At the DFT (r2SCAN) level, an isolated sheet of ordered As₂Se₁.₅S₁.₅ (remark: doubtful: it includes the strain energy of another functional's geometry) shows an energy of mixing from As2S3 and As2Se3 as such sheets of 1.822 meV/atom.